According to PBEsol, Co$_{3}$Ni$_{3}$GeSi$_{2}$ [Pm] has an electronic density of states near the Fermi level (within about 0.2 eV) of 0.869 states/eV per atom, a spin polarization near E$_{F}$ of -32.81 % and a largest on-site spin moment of 0.677 Bohr magnetons. At the PBE level, La2FeAl3 [R-3m] shows a ΔH$_{f}$ of -0.33 eV atom⁻¹.